PtAg₄ in R-3m, No. 166 was studied in DFT-r2SCAN, where its enthalpy of formation equals -0.03 eV atom⁻¹.
YCo₂RhSi₂ in Imma, No. 74 was studied in DFT-r2SCAN, where its number of electrons in occupied 3p states per Si atom equals 2.9 and its barycentre of the filled part of the Si 3p band referenced to the Fermi energy equals -4.29 eV.
Within DFT-r2SCAN, BaSr₂In in P4mm, No. 99 is found to have a net magnetic moment μ of 0.00 μB per atom.
Within r2SCAN+U, TlGdCu₂F₈ in I422, No. 97 is found to have an abs(m_spin) on Gd (SOC) of 6.86 μB, an abs(m_spin) on Cu (SOC) of 0.79 μB and a net spin magnetic moment including spin–orbit interaction of 8.97 μB per formula unit.
Within r2SCAN+U, AgCoO₃ in P-1, No. 2 is found to have a splitting of the top two valence bands of 0.20 eV.
Within DFT-r2SCAN, La₄ZnSn₃ in Pmm2, No. 25 is found to have a C11 of 93.5 GPa, a C12 of 44.8 GPa, a C13 of 26.7 GPa, a C22 of 83.5 GPa, a C23 of 35.5 GPa and a C33 of 107 GPa.
Ba2Cr2OSe2F2 in I4/mmm was studied in DFT-r2SCAN, where its Cr quadrupolar coupling magnitude equals 22.0 MHz, its highest-frequency Cr NQR line equals 11.0 MHz, its oxygen electric field gradient (Vzz) equals -6.75 ×10²¹ V/m², its asymmetry parameter of the electric field gradient at O equals 0.00, its O quadrupolar coupling magnitude equals 4.18 MHz and its highest-frequency O NQR line equals 1.25 MHz.
manganese antimonate (MnSb₂O₆) in P321, No. 150 was studied in r2SCAN+U, where its ΘCW equals -28 K. In experiments on it, the Curie-Weiss temperature is -20 K (stable trigonal P321, approximate, fit over 200-300 K, Curie-Weiss fit).